First-principles data

With LDA (VWN), we obtain for MnPt2Al [Cmmm] (remark: not the ground state) a mean density of states in a window of roughly ±0.2 eV centred on E_F of 0.501 states/eV per atom, an avg. Fermi velocity v_F of 4.027 10⁵ m/s, a spin polarization around the Fermi energy of -22.46 % and a maximum local spin moment of 3.506 μ_B.

Calculations on Al3CoPt2 [P4/mmm] with LDA (VWN) yield a mean density of states in a window of roughly ±0.2 eV centred on E_F of 0.545 states/eV per atom.

With mTASK, we obtain for UAs [Pm-3m] a mean density of states in a window of roughly ±0.2 eV centred on E_F of 0.669 states/eV per atom, an avg. Fermi velocity v_F of 1.672 10⁵ m/s, a spin polarization around the Fermi energy of 95.93 % and a maximum local spin moment of 2.826 μ_B. Measurements on UAs (phase not stated) find an ordered moment of 2.2 μB (for U, 4 K, neutron diffraction).

With PBEsol+D3(BJ), we obtain for In2Ca6O [Fm-3m] (+2% biaxial strain in the (110) plane, other dimensions held) a mean density of states in a window of roughly ±0.2 eV centred on E_F of 1.060 states/eV per atom.